DFT results

rev-vdW-DF2 run on AlH2(N(CH3)2) adsorbed on Al/Cu-terminated θ-CuAl2(101) (remark: this method missed its lab check on binding energies) finished: ΔG_ads (harmonic approximation, 200 °C, 10 Pa) = -0.62 eV, ΔG_ads (harmonic approximation, 300 °C, 10 Pa) = -0.34 eV, ΔG_ads (harmonic approximation, 400 °C, 10 Pa) = -0.07 eV
r2SCAN+rVV10//rev-vdW-DF2 run on RuCl2(CO)3 adsorbed on RuAl(110) exposing both Al and Ru atoms (remark: the same calculation in rev-vdW-DF2 missed its lab check on binding energies; the slab's lower magnetic state isn't used) finished: ΔG_ads (harmonic approximation, 200 °C, 10 Pa) = -4.05 eV, ΔG_ads (harmonic approximation, 300 °C, 10 Pa) = -3.74 eV, ΔG_ads (harmonic approximation, 400 °C, 10 Pa) = -3.43 eV
optB88-vdW//rev-vdW-DF2 run on AlCpI2 adsorbed on Al-terminated D023-ZrAl3(110) (remark: the same calculation in rev-vdW-DF2 missed its lab check on binding energies; some starts fell apart, so it may be short-lived) finished: ΔG_ads (harmonic approximation, 200 °C, 10 Pa) = -1.09 eV, ΔG_ads (harmonic approximation, 300 °C, 10 Pa) = -0.81 eV, ΔG_ads (harmonic approximation, 400 °C, 10 Pa) = -0.54 eV